Calculations on Sn$_{2}$Ge$_{4}$SiC (Fmm2) (uniaxial [001] strain of +0.8%) with vdW-DF2 yield a DOS within ~0.2 eV of E$_{F}$ of 0.108 states/eV per atom, a strain-induced change in total energy of 0.258 meV per atom and a uniaxial normal stress (compression negative) of 0.534 GPa.

Calculations on AuIrSc$_{4}$ (P4/mmm) (lattice parameters set to Ti$_{4}$IrAu values) with TM yield a DOS within ~0.2 eV of E$_{F}$ of 0.565 states/eV per atom, an electron spin polarization in an energy window around E$_{F}$ of -5.89 % and a maximum atom-resolved spin moment of 0.571 μB.

With DFT-PBEsol, we obtain for La4CSeS2 (P2/m) a DOS within ~0.2 eV of E$_{F}$ of 0.357 states/eV per atom, a modulus of rigidity (Hill average) of 46.64 GPa, an aggregate Young's modulus Y (VRH) of 118.7 GPa, a polycrystalline Poisson's ratio ν (Hill average) of 0.272, a polycrystalline longitudinal sound velocity of 4.961 km s⁻¹ and a polycrystalline transverse sound velocity of 2.775 km s⁻¹.

Calculations on In$_{3}$ZrHf$_{2}$ (Cmmm) with DFT (LDA) yield a DOS within ~0.2 eV of E$_{F}$ of 0.676 states/eV per atom.

With DFT-PBEsol, we obtain for AlIrMo (Imma) a DOS within ~0.2 eV of E$_{F}$ of 0.699 states/eV per atom, a polarization-averaged intraband plasma energy of 4.495 eV and a direction-averaged ρλ of 10.58 10⁻¹⁶ Ω m².

With DFT-PBEsol, we obtain for GaAuZr$_{4}$N$_{2}$ (P-6m2) a DOS within ~0.2 eV of E$_{F}$ of 0.499 states/eV per atom, a modulus of rigidity (Hill average) of 73.49 GPa, an aggregate Young's modulus Y (VRH) of 191.9 GPa, a C$_{11}$ of 263.0 GPa, a C$_{12}$ of 109.2 GPa and a C$_{13}$ of 114.1 GPa.

Calculations on A15 IrMo$_{3}$ (at a pressure of 2.5 GPa) with AM05 yield a DOS within ~0.2 eV of E$_{F}$ of 1.082 states/eV per atom.

Calculations on TaLuP$_{2}$ (P6$_{3}$/mmc) with LDA (VWN) yield a DOS within ~0.2 eV of E$_{F}$ of 0.068 states/eV per atom.

With DFT (LDA), we obtain for RuZrSe (F-43m) (lattice parameters set to ZrRuTe values) a DOS within ~0.2 eV of E$_{F}$ of 0.297 states/eV per atom and an average Fermi velocity of 2.512 10⁵ m/s.

Calculations on Ba2Au (Cmce) with DFT (LDA) yield a DOS within ~0.2 eV of E$_{F}$ of 0.846 states/eV per atom.

Calculations on NiCuW$_{2}$ (P4/mmm) with DFT-HSE06 yield a DOS within ~0.2 eV of E$_{F}$ of 0.684 states/eV per atom, an average Fermi velocity of 4.183 10⁵ m/s, a modulus of rigidity (Hill average) of 80.72 GPa, an aggregate Young's modulus Y (VRH) of 219.4 GPa, a C$_{11}$ of 322.0 GPa and a C$_{12}$ of 264.0 GPa.

Calculations on MgSnSbBi (R3m) with DFT-PBEsol yield a DOS within ~0.2 eV of E$_{F}$ of 0.258 states/eV per atom, an average Fermi velocity of 3.869 10⁵ m/s, a modulus of rigidity (Hill average) of 7.83 GPa, an aggregate Young's modulus Y (VRH) of 21.76 GPa, a C$_{11}$ of 50.87 GPa and a C$_{12}$ of 37.18 GPa.